{"compound": "AuPH2", "space_group": "I-42d", "method": "an optimally tuned hybrid with spin-orbit coupling", "calculated bandgap energy [eV]": 3.96}
{"compound": "MgTiN2 (magnesium titanium nitride)", "space_group": "Pmmn", "method": "HSE06", "calculated bandgap energy [eV]": 1.98}
{"compound": "PbHgP2Se6", "space_group": "P-1", "method": "HSE06", "calculated bandgap energy [eV]": 2.23}
{"compound": "Cs2ZnGeCl6", "space_group": "R3m", "method": "GW (G₀W₀@r2SCAN)", "calculated bandgap energy [eV]": 6.66}
{"compound": "NiPtSi2Se2", "space_group": "Pm", "method": "r2SCAN+rVV10", "calculated bandgap energy [eV]": 0.00}
{"compound": "Mg2Pd5ZnB2", "space_group": "P4/mbm", "method": "r²SCAN", "calculated bandgap energy [eV]": 0.00}
{"compound": "Tc2FeP4 (technetium iron phosphide)", "space_group": "C2/m", "method": "r²SCAN", "calculated bandgap energy [eV]": 0.00}
{"compound": "SiB6", "space_group": "R-3m", "method": "r²SCAN", "calculated bandgap energy [eV]": 0.00, "lab value": "SiB6 (Pnnm): band gap 0.5 eV (approximate)"}